Ni1 O6 Si1 Y2 (P4/mmm)
functional: PBE
E_f: -2.49 eV atom⁻¹

Ba1 O6 Pb1 Sn2 (P4/mmm)
functional: PBE
calculated lowest direct bandgap: 1.387 eV

Cu8 O2 S1 Se1 (F-43m), under biaxial strain of -3% in the (001) plane, other dimensions fixed
functional: rev-vdW-DF2
me*: 0.14 m0

mercuric selenide (Fm-3m), fixed PbSe cell
functional: PET-OMat-S (machine-learned potential)
C11: 12.00 GPa
C12: 21.21 GPa
C44: 16.90 GPa